| Formula | Space group | System | Method | VBM depth below vacuum [eV] |
|---|---|---|---|---|
| ordered Ge0.5Si0.5O2 | P-42_1m | (100) surface, 6.5 Å film | GGA-PBE | 8.44 |
| AlCl3 | - | Se substituting for Cl in a sheet, under +1% of biaxial strain in its plane, 4.17% Se | GGA-PBEsol | 7.17 |
| AuGaTe2 | P3m1 | (11-20) surface, 6.6 Å film | GGA-PBEsol | 4.99 |
| ScFeCl6 | - | sheet | GGA-PBE | 7.47 |
| Ga2S2Te | I41md | (100) surface, 14.5 Å film | GGA-PBE | 5.33 |
| CCaFKO3 | P-6m2 | (11-20) surface, 7.7 Å film | HSE06@PBE | 7.08 |
| Hf2S3Se3Zr | - | neutral S_Se center (next to 1 Hf and 2 Zr) in a sheet, 27-atom cell | DFT-LDA | 6.01 |
| monoclinic hafnia | P2_1/c | (001) surface, 10.5 Å film | DFT-LDA | 7.52 |